First-principles data

Within an independent-particle absorption spectrum (r2SCAN+rVV10, shifted to HSE06's gap), Na4HgP2 (space group R-3m) (remark: by direct transitions alone, 0.48 eV above the indirect gap) is found to have an absorption onset (α = 1 μm⁻¹) of 2.07 eV.
Within r2SCAN+rVV10 with independent particles and HSE06's gap, where absorption reaches 1 per μm, LiAgSn2Te3 (space group R3m) (gap: HSE06, wavelength: 589, thickness: 500) is found to have an absorption onset (α = 1 μm⁻¹) of 1.05 eV.
LiSbTe2 (space group R-3m) (gap: HSE06, wavelength: 589, thickness: 500) was studied in r2SCAN+rVV10 with independent particles and HSE06's gap, where absorption reaches 1 per μm (remark: by direct transitions alone, 0.27 eV above the indirect gap), where its absorption onset (α = 1 μm⁻¹) equals 1.39 eV.
Within r2SCAN+rVV10 with independent particles and HSE06's gap, where absorption reaches 1 per μm, Ba2CuSbF2 (space group R3m) (remark: by direct transitions alone, 0.17 eV above the indirect gap) is found to have an absorption onset (α = 1 μm⁻¹) of 0.91 eV.
Cd(HCO2)(OH) (space group Pmn2_1) (gap: HSE06, wavelength: 589, thickness: 500) was studied in r2SCAN with independent particles and HSE06's gap, where absorption reaches 1 per μm, where its absorption onset (α = 1 μm⁻¹) equals 5.05 eV.
CsGeBr2Cl (space group Cmcm) was studied in r2SCAN+rVV10 with independent particles and HSE06's gap, where absorption reaches 1 per μm (remark: by direct transitions alone, 0.19 eV above the indirect gap), where its absorption onset (α = 1 μm⁻¹) equals 3.31 eV.
K3Ag3As2 (space group R-3m) was studied in r2SCAN+rVV10 with independent particles and r2SCAN+rVV10's gap, where absorption reaches 1 per μm, where its absorption onset (α = 1 μm⁻¹) equals 1.31 eV.
SrHgS2 (space group R-3m) was studied in r2SCAN with independent particles and HSE06's gap, where absorption reaches 1 per μm (remark: by direct transitions alone, 0.64 eV above the indirect gap), where its absorption onset (α = 1 μm⁻¹) equals 3.81 eV.
Ba3Zr2O7 (space group I4/mmm) was studied in r2SCAN with independent particles and HSE06's gap, where absorption reaches 1 per μm (remark: by direct transitions alone, 0.50 eV above the indirect gap), where its absorption onset (α = 1 μm⁻¹) equals 5.19 eV.
Within r2SCAN with independent particles and HSE06's gap, where absorption reaches 1 per μm, LiNbMoO6 (space group Pc) (remark: by direct transitions alone, 0.65 eV above the indirect gap) is found to have an absorption onset (α = 1 μm⁻¹) of 3.99 eV.
NaAg3S2 (space group Fd-3m) was studied in r2SCAN with independent particles and HSE06's gap, where absorption reaches 1 per μm (remark: 0.49 eV above the gap), where its absorption onset (α = 1 μm⁻¹) equals 2.44 eV.
Within r2SCAN+rVV10 with independent particles and HSE06's gap, where absorption reaches 1 per μm, Cs2Ge2Se5 (space group C2/c) is found to have an absorption onset (α = 1 μm⁻¹) of 2.89 eV.